Computed values

Calculations on RbLiSO (P3m1) with PBE yield a computed band-gap energy of 0.90 eV.
Calculations on In2GeSiO7 (Cm) with PBEsol0 yield a computed band-gap energy of 4.62 eV.
Calculations on NaLaZr2O6 (Imm2) with HSE06 yield a computed band-gap energy of 5.29 eV.
With vdW-DF-C09, we obtain for Sb10Se3 (R-3m) a computed band-gap energy of 0.00 eV.
Calculations on MgZnSSe (P4/mmm) with LDA yield a computed band-gap energy of 0.00 eV.
With WC, we obtain for ordered Ga0.5Al0.5N (P3m1) a computed band-gap energy of 2.66 eV.
With PBEsol, we obtain for BaSrHgAs2 (P3m1) (+1.5% uniaxial strain along [1-100]) a computed band-gap energy of 0.00 eV.
Calculations on CdBe2N2 (P-3m1) with PBEsol yield a computed band-gap energy of 1.31 eV.